Computed values

According to ωB97M-V/SMD//B3LYP-D4 with 12 explicit outer waters, the dissociation of aqueous [Cu(CH₂N₅)₂(H₂O)₃] into H⁺ and [Cu(CH₂N₅)₂(OH)(H₂O)₂]⁻ (ligand, in any protonation state: 5-aminotetrazolate) (remark: this method missed its lab check; the method's mean absolute error on like measurements is 1.6 log units) has a pKa at 25 °C of 6.9 and a standard Gibbs energy of reaction at 25 °C of 39.6 kJ/mol.
According to ωB97M-V/SMD//B3LYP-D4 with no outer waters and a literature proton hydration energy, the aqueous equilibrium [TaOF2(OH)2(H2O)]⁻ ⇌ [TaOF2(OH)3]²⁻ + H⁺ (remark: this method missed its lab check; the method's mean absolute error on like measurements is 4.1 log units) has a pKa at 25 °C of 9.9 and a standard Gibbs energy of reaction at 25 °C of 56.6 kJ/mol.
At the ωB97M-V/SMD//B3LYP-D4 with 12 explicit outer waters level, the aqueous equilibrium [As(C4H3O6)(OH)3]⁻ ⇌ [As(C4H2O6)(OH)3]²⁻ + H⁺ (ligand, in any protonation state: L-tartrate) (remark: this method missed its lab check; the method's mean absolute error on like measurements is 1.6 log units) shows a pKa at 25 °C of 2.8 and a standard Gibbs energy of reaction at 25 °C of 16.1 kJ/mol.
At the r2SCAN-D4/SMD//B3LYP-D4 with 12 explicit outer waters level, the ionization of neutral Ce(C₂H₅O₇P₂)(H₂O)₆ in water yielding the Ce(C₂H₄O₇P₂)(H₂O)₄⁻ anion, H⁺ and 2 H₂O (ligand, in any protonation state: 1-hydroxyethane-1,1-diphosphonate) (remark: the same calculation in ωB97M-V/SMD missed its lab check; the method's mean absolute error on like measurements is 2.6 log units; Ce's f orbital was held fixed, which can move it by several kJ/mol) shows a pKa at 25 °C of 4.1.
At the PBE0-D3(BJ)/SMD//B3LYP-D4 with 12 explicit outer waters level, the dissociation of [Mn(C₆H₅O₂)(H₂O)₄]⁺ into [Mn(C₆H₄O₂)(H₂O)₄] and H⁺ in aqueous solution (ligand, in any protonation state: catecholate) (remark: the same calculation in ωB97M-V/SMD missed its lab check; the method's mean absolute error on like measurements is 2.2 log units) shows a pKa at 25 °C of 3.6.
At the PBE0-D3(BJ)/SMD//B3LYP-D4 with 12 explicit outer waters level, the dissociation of [Co(C₂O₄)(H₂O)₄]⁺ into [Co(C₂O₄)(OH)(H₂O)₃] and H⁺ in aqueous solution (ligand, in any protonation state: oxalate) (remark: the same calculation in ωB97M-V/SMD missed its lab check; the method's mean absolute error on like measurements is 2.2 log units) shows a pKa at 25 °C of 4.4.
According to r2SCAN-D4/SMD//B3LYP-D4 with 12 explicit outer waters, the dissociation of [Bi(C₂H₇O₇P₂)(H₂O)₇]²⁺ into [Bi(C₂H₆O₇P₂)(H₂O)₆]⁺, H₂O and H⁺ in water (ligand, in any protonation state: 1-hydroxyethane-1,1-diphosphonate) (remark: the same calculation in ωB97M-V/SMD missed its lab check; the method's mean absolute error on like measurements is 2.6 log units) has a pKa at 25 °C of -4.0.
According to LC-ωPBE-D3(BJ)/SMD//B3LYP-D4 with no outer waters and a literature proton hydration energy, the ionization of [Fe(C₂H₈N₂)(H₂O)₄]²⁺ in water to H⁺ and the conjugate base [Fe(C₂H₈N₂)(OH)(H₂O)₃]⁺ (ligand, in any protonation state: ethylenediamine) (remark: the same calculation in ωB97M-V/SMD missed its lab check; the method's mean absolute error on like measurements is 4.1 log units) has a pKa at 25 °C of 11.8.